When the FeNi(100) surface (C2/m) (top layer FeNi, then FeNi) is calculated with DFT (r2SCAN), the surface energy is 2.21 J/m².
When the Cu4HoIn(100) surface (F-43m) (top layer a half layer of Ho, then 2 Cu) is calculated with DFT (r2SCAN), the surface energy is 1.61 J/m².
When the CsI3Ni(11-20) surface (P63/mmc) (top layer a half layer of CsNiI, then I) is calculated with r2SCAN+U+rVV10, the surface energy is 0.32 J/m².
When the (010) surface of Ca2(Se2O5)(SeO3) (P-1) (ending in O over O, Se and Se) is calculated with DFT (r2SCAN), the surface energy is 0.12 J/m².
We ran r2SCAN+U on the (001) surface of ScCrO3 (Pnma) (ending in 2 O over O) and found that its surface energy is 1.94 J/m².
We ran DFT (r2SCAN) on the CaPPt3(100) surface (P4/nmm) (top layer a half layer of CaPtP, then 2 Pt) and found that its surface energy is 1.16 J/m².
When the Cu2GeMnS4(110) surface (Pmn21) (top layer MnS, then CuS) is calculated with DFT (r2SCAN), the surface energy is 0.38 J/m².
When the FO3PSr(010) surface (P21/c) (top layer O, then O) is calculated with DFT (r2SCAN), the surface energy is 0.52 J/m².
We ran DFT (r2SCAN) on the AgF4Na(001) surface (I4/mcm) (top layer a half layer of Na, then 2 F) and found that its surface energy is 0.50 J/m².
When the BiMgO5V(10-2) surface (P21/c) (top layer O, then BiO, O, V, Mg and O) is calculated with DFT (r2SCAN), the surface energy is 0.67 J/m².
We ran DFT (r2SCAN) on the GaPt5Ti(001) surface (P4/mmm) (top layer a half layer of Ga, then 2 Pt) and found that its surface energy is 1.79 J/m².
When the (010) surface of NaSc(HPO4)2 (Cc) (ending in HO over 2 O, O, H, half a plane of P, PO, O and HO) is calculated with DFT (r2SCAN), the surface energy is 0.63 J/m².
We ran DFT (r2SCAN) on the B3Ba4CaN6(100) surface (Im-3m) (top layer a half layer of Ba, then N) and found that its surface energy is 0.37 J/m².
When the K6MnS4(11-20) surface (P63mc) (top layer K, then KS) is calculated with r2SCAN+rVV10, the surface energy is 0.40 J/m².
We ran DFT (r2SCAN) on the A15 GeNb3(100) surface (Pm-3n) (top layer a half layer of Nb, then Nb2Ge) and found that its surface energy is 2.19 J/m².
We ran DFT (r2SCAN) on the NiPdTi4(001) surface (P4/mmm) (top layer a half layer of Pd, then Ti) and found that its surface energy is 1.93 J/m².
When the CaB3O3(OH)5·H2O(212) surface (P-1) (top layer H, then OH (out of BO3H3), CaOH2 (out of CaBO3H2), a half layer of O, H, a half layer of O, BO2 (out of CaBO3H2), BO, BO3H3, 2 H, BO2H2 (out of BO3H3), BO, CaBO3H2, 2 O and H) is calculated with r2SCAN+rVV10, the surface energy is 0.56 J/m².
When the As2U(100) surface (P4/nmm) (top layer As2U, then As2U) is calculated with DFT (r2SCAN), the surface energy is 1.31 J/m².
When the (101) surface of Cs3MgH5 (I4/mcm) (ending in half a plane of H over H and Cs) is calculated with DFT (r2SCAN), the surface energy is 0.23 J/m².
When the monoclinic FOSc(001) surface (P21/c) (top layer O, then F) is calculated with DFT (r2SCAN), the surface energy is 1.42 J/m².
When the O7RuY3(011) surface (C2221) (top layer O, then 2 O) is calculated with DFT (r2SCAN), the surface energy is 1.06 J/m².
When the BaPt2S3(101) surface (P41212) (top layer a half layer of Pt, then Ba) is calculated with DFT (r2SCAN), the surface energy is 0.98 J/m².
We ran DFT (r2SCAN) on the FLaMoO4(110) surface (C2/m) (top layer a half layer of O, then a half layer of O and Mo) and found that its surface energy is 0.60 J/m².
We ran DFT (r2SCAN) on the Ag4Cu3F10(102) surface (I4/mmm) (top layer CuF2, then AgF, AgF, CuF2 and AgF) and found that its surface energy is 0.45 J/m².